{"formula": "triclinic SrGeO3", "sg": "P-1", "case": "arsenic-on-germanium substitution (AsGe), atomic position 2i: 0.24, 0.2, 0.86", "xc": "r²SCAN with HSE06 band edges", "photoluminescence linewidth at 300 K for recombination of a valence-band hole with the defect in charge state -1 [eV]": 0.73}
{"formula": "monoclinic CaTa2O(P4O13)(P2O7)", "sg": "C2/m", "case": "gadolinium-on-calcium substitution (GdCa)", "xc": "r²SCAN with HSE06 band edges", "remark": "further charges may be stable", "photoluminescence linewidth at 300 K for recombination of a valence-band hole with the defect in charge state 0 [eV]": 0.77}
{"formula": "hexagonal AgCuAl2O4", "sg": "P-6m2", "case": "hydrogen interstitial (H_i)", "xc": "r²SCAN with HSE06 band edges", "photoluminescence linewidth at 300 K for recombination of a valence-band hole with the defect in charge state 0 [eV]": 0.41}
{"formula": "monoclinic Sr2CaWO6", "sg": "P21/c", "case": "promethium-on-calcium substitution (PmCa)", "xc": "r²SCAN with HSE06 band edges", "remark": "further charges may be stable", "photoluminescence linewidth at 300 K for recombination of a valence-band hole with the defect in charge state 0 [eV]": 0.64}
{"formula": "orthorhombic BaBe2Si2O7", "sg": "Pmn21", "case": "silicon-site vacancy (VSi)", "xc": "r²SCAN with HSE06 band edges", "remark": "further charges may be stable", "photoluminescence linewidth at 300 K for recombination of a valence-band hole with the defect in charge state -3 [eV]": 0.92}
{"formula": "monoclinic Cd3Te2Se", "sg": "Cc", "case": "selenium-on-cadmium antisite defect (SeCd), Wyckoff position 4a (0.0, 0.24, 0.52)", "xc": "r²SCAN+rVV10 with HSE06 band edges", "remark": "further charges may be stable", "free-to-bound emission linewidth at 300 K (electron capture in charge state +1) [eV]": 0.38}
{"formula": "orthorhombic TiF4", "sg": "Pnma", "case": "tantalum-on-titanium substitution (TaTi), on the 4c site with fractional coordinates (0.07, 0.25, 0.14)", "xc": "r²SCAN+rVV10 with HSE06 band edges", "remark": "further charges may be stable; Its formation energy is below zero at every Fermi level, so either the crystal takes up this defect in bulk, or a competing phase that would limit it isn't listed", "photoluminescence linewidth at 300 K for recombination of a valence-band hole with the defect in charge state 0 [eV]": 0.81}
{"formula": "topaz-type Al2GeO4F2", "case": "aluminum-on-germanium antisite defect (AlGe)", "xc": "r²SCAN with HSE06 band edges", "remark": "further charges may be stable", "free-to-bound emission linewidth at 300 K (electron capture in charge state 0) [eV]": 0.84}
{"formula": "rutile (TiO2)", "case": "carbon interstitial (C_i)", "xc": "r²SCAN with HSE06 band edges", "photoluminescence linewidth at 300 K for recombination of a valence-band hole with the defect in charge state +3 [eV]": 0.63}
{"formula": "Th3P4-type Zr3N4", "case": "nitrogen-site vacancy (VN)", "xc": "r²SCAN with HSE06 band edges", "remark": "further charges may be stable", "free-to-bound emission linewidth at 300 K (electron capture in charge state +3) [eV]": 0.41}
{"formula": "Al4SiO8", "sg": "C2/m", "case": "Mg on Al's site, site 4i at 0.24 0 0.64", "xc": "r²SCAN with HSE06 band edges", "remark": "further charges may be stable", "free-to-bound emission linewidth at 300 K (electron capture in charge state 0) [eV]": 0.82}
{"formula": "C4H12CaO10", "sg": "P-1", "case": "N on O's site, site 2i at 0.18 0.52 0.41", "xc": "r²SCAN+rVV10 with HSE06 band edges", "remark": "further charges may be stable", "free-to-bound emission linewidth at 300 K (electron capture in charge state 0) [eV]": 1.14}